formula; symmetry; system; method; remark; result
PtPd; C2/m; (100) surface, 13.7 Å film; GGA-PBE; -; density of states within about 0.2 eV of the Fermi level 2.151 states/eV per atom
ordered TaGa₀.₅Al₀.₅; Pmmm, orthorhombic; -; r²SCAN; -; "density of states within about 0.2 eV of the Fermi level 0.347 states/eV per atom; mean Fermi velocity 6.268 10⁵ m/s"
FePTe₃; C2/m, monoclinic; 2D sheet, 2-layer stack; rev-vdW-DF2; doubtful: the average over energy may be far from the value at the Fermi level itself, and can even change the other way; density of states within about 0.2 eV of the Fermi level 0.459 states/eV per atom
(111) Cu3Au-type PtCu₃ surface; -; film 6.5 angstroms in thickness; WC; doubtful; density of states within about 0.2 eV of the Fermi level 0.415 states/eV per atom
CoNi₂; P-3m1, trigonal; -; vdW-DF; -; "density of states within about 0.2 eV of the Fermi level 1.173 states/eV per atom; mean Fermi velocity 3.117 10⁵ m/s; spin polarisation near the Fermi level -73.98 %; largest spin moment on one atom 1.654 μB"
(010) TiVSi₄ surface; P2₁/m, monoclinic; film 7.1 angstroms in thickness; r²SCAN; -; density of states within about 0.2 eV of the Fermi level 0.502 states/eV per atom
AgAl; -; (11-20) slab, with a thickness of about 9 Å; revPBE+D3; doubtful; density of states within about 0.2 eV of the Fermi level 0.436 states/eV per atom
ZnSnBi2; R3m; (11-20) surface, 7.0 Å film; GGA-PBE; -; density of states within about 0.2 eV of the Fermi level 0.611 states/eV per atom
(110) B2 IrAl surface; -; film 16.9 angstroms in thickness; r²SCAN; -; density of states within about 0.2 eV of the Fermi level 0.220 states/eV per atom
(110) Nb₂RhGa surface; Pmmm, orthorhombic; film 6.9 angstroms in thickness; WC; -; density of states within about 0.2 eV of the Fermi level 0.815 states/eV per atom
(110) Ti₂CN surface; P4/mmm, tetragonal; film 6.4 angstroms in thickness; GGA-PBE; -; density of states within about 0.2 eV of the Fermi level 0.308 states/eV per atom
(110) β-PdCu surface; -; film 12.8 angstroms in thickness; LDA; doubtful; density of states within about 0.2 eV of the Fermi level 0.753 states/eV per atom